an optimally tuned hybrid (PBE-based, with a spin-orbit correction) gives Ca2PI (R-3m, no. 166) an excess of the minimum direct energy gap over E_g as predicted by the optimally tuned hybrid of 0.37 eV.